DFT results

WOCl₄ on Si(111) terminated by one H atom per surface Si atom (molecular adsorption, coverage 0.87 nm⁻²) was studied in r2SCAN+rVV10 (remark: the gap nearly closes, so it's sensitive to the cell and method), where its shortest nonbonded distance from adsorbate W to surface H equals 2.68 Å, its largest change in W-Cl bond length on adsorption equals 0.009 Å and its largest change in W-O bond length on adsorption equals -0.001 Å.